DFT results

Compound; Space group; Method; Mean electron effective mass [m_e]
SnWO4; P21/c; r2SCAN meta-GGA; 3.10
monoclinic Cr3 Cs1 Se8 V2; C2/m, #12; r2SCAN meta-GGA; 1.80